A Ga_Sn center (next to 6 S) in WSnS3Se in #25 (Ga doping level: 25%) was studied in rVV10, where its DOS within ~0.4 eV of EF equals 0.381 states/eV per atom.

Within r²SCAN-L, modified-fluorite ruthenium oxide is found to have a DOS within ~0.4 eV of EF of 0.545 states/eV per atom.

Within DFT-r2SCAN, a neutral V_Fe center in Hf2FeIr in #123 (supercell of 32 atoms) is found to have a DOS within ~0.4 eV of EF of 0.556 states/eV per atom, an electron spin polarization in an energy window around EF of 16.33 %, a net spin magnetic moment per cell of 5.647 μ_B and a maximum site-projected spin moment of 1.667 μ_B.

HfRhPdSn in #216 was studied in rev-vdW-DF2, where its DOS within ~0.4 eV of EF equals 0.596 states/eV per atom.

A neutral V_Hf center in Hf2RuZn in #123 (supercell of 32 atoms) was studied in GAM, where its DOS within ~0.4 eV of EF equals 0.514 states/eV per atom.

Within rVV10, Y4AuAg3 in #123 is found to have a DOS within ~0.4 eV of EF of 0.814 states/eV per atom.

A neutral Ru vacancy (site 1 of 2) in Sr2Ru3O8 in C2/m (26-atom cell) was studied in DFT-PBEsol, where its DOS within ~0.4 eV of EF equals 0.564 states/eV per atom, its electron spin polarization in an energy window around EF equals 25.72 %, its net spin magnetic moment per cell equals 3.986 μ_B and its maximum site-projected spin moment equals 0.431 μ_B.

Fe substituting for Al (11-fold site) in delta-Al3Ni2 in P-3m1 (1 in 18) was studied in SCAN, where its DOS within ~0.4 eV of EF equals 0.326 states/eV per atom, its electron spin polarization in an energy window around EF equals -5.51 %, its net spin magnetic moment per cell equals 3.855 μ_B and its maximum site-projected spin moment equals 3.207 μ_B.